Computed values

[MS0] CaY2Te3 (P-3m1), neutral tellurium monovacancy (next to 6 Y), 24-atom cell, chemical potentials of the pure elements (remark: doubtful: it includes the strain energy of another functional's geometry): ΔE_f = 3.54 eV
[optB88-vdW] Cd5Zn2S4Se3 (R3m), neutral selenium monovacancy (site 1 of 3), 42-atom cell, chemical potentials of the pure elements (remark: doubtful: it includes the strain energy of another functional's geometry): ΔE_f = 1.95 eV